DFT results

With DFT (r2SCAN), we obtain for an O atom (bonded to 1 In, 2 Ga and 1 Zn at 1.92 to 2.08 Å) in am-InGaZnO₄ (sample 6, generated by quenching, no defect introduced) (remark: such values missed their lab check; a learned potential made the glass) a C_Q(¹⁷O) of 1.11 MHz and an electric field gradient asymmetry parameter of 0.53. With optB88-vdW//rev-vdW-DF2, we obtain for SiClOC(CH3)(CHC(CH3)(O)) adsorbed on Si-terminated MnP-type RhSi(011) (axes b < a < c) (remark: the same calculation in rev-vdW-DF2 missed its lab check) a ΔEf (references: CH₄(g), H₂O(g), SiH₄(g), HCl(g), H₂(g)) of 0.95 eV.